First-principles data

α-cristobalite SiO2(101) with 4.9 Q³ silanols/nm², Cl atom (in CH3AlClO3; bonded to Al; accepting an H bond from O) of the adsorbed product of the step O-AlMeCl* + O3 → O-AlCl(CH2-OOOH)* (earlier: AlMe2Cl monomer binds at O-H and loses Me as CH4), coverage 0.61 per nm²
functional: r²SCAN on r²SCAN+rVV10 geometries
remark: the product may have lower forms
initial-state Bader charge of Cl (no core hole): -0.80 e
Cl Bader charge (core-hole state, incl. hole charge): 0.03 e
increase in the adsorbate's Bader electron population with the core hole (an overestimate of the charge transfer): 0.11